Simulation summary

[DFT-HSE06] Be2PN3 in Cmc21: computed E_g = 6.36 eV
[r²SCAN+SOC] HfIn4Ta in P4/mmm: V/N = 22.3 Å^3/atom